Compound, Symmetry, Method, Computed band gap [eV]
GaIrMg₂, F4̄3m, HSE06, 0.00
BiBO3, P212121, r²SCAN, 4.08